Simulation summary

## SrBeSbH in P3m1, (11-20) surface, 4.2 Å film
DFT-LDA results
remark: doubtful: it includes the strain energy of another functional's geometry
surface formation energy: 0.91 J/m2

## (110) AgIn4 surface in #139, 4.6 Å thin film
DFT-LDA results
remark: doubtful: it includes the strain energy of another functional's geometry
surface formation energy: 0.67 J/m2